Calculated properties

Formula  Symmetry  System  Theory  Remark  Result
La5Li5N12Si4  P-4b2  (110)-oriented surface, half a layer of La4N4 termination above N, from the bulk band edges  r²SCAN  -  electron affinity 0.6 eV
Al7InN8  Cm  H_i center  HSE  -  (+1/-1) CTL above the VBM 3.22 eV; (+1/-1) CTL below the CBM 1.33 eV
AlNa3S3  P21/c  (100)-oriented surface, S termination above Na  r²SCAN  -  E_surf 0.4 J/m2
CaN3Sr7  P3m1  -  r2SCAN+rVV10  -  J_s 0.018 T; electron spin polarisation at ε_F 5 %
La2Ti4O11  C2/c  (100) surface, ending in O over La  r²SCAN  -  energy of occupied surface states above the valence band maximum 0.25 eV; mean of the two principal surface stresses (tension positive) -0.3 N/m
O7Si2SrTi  Cmcm  (010)-oriented surface, Sr termination above 4 O  r²SCAN  -  outward displacement of the outermost Sr atoms relative to the slab centre -0.46 Å
Ruddlesden–Popper Nd2O5S2Ti2  -  Al_Ti center, defect formation energy minimized over growth conditions  r2SCAN with HSE06 band edges  -  energy of formation for net charge 0 with the electron chemical potential at the VBM 1.54 eV; energy of formation for net charge -1 with the electron chemical potential at the VBM 1.54 eV
MgAl2O4  Cmcm  Tm on Mg's site  r2SCAN with HSE06 band edges  further charges may be stable  E_ZPL (hole capture, initial charge 0) 6.76 eV; structural relaxation energy after a defect of charge 0 captures a hole 1.24 eV; avg. phonon energy (h⁺ capture at q = 0) 84 meV; lower bound on the electron–phonon coupling strength (Huang–Rhys S) for hole capture at defect charge 0 14.7; classical activation barrier to radiationless hole capture at a centre of charge 0 6.13 eV; PL peak position for radiative hole capture by the 0 charge state 5.52 eV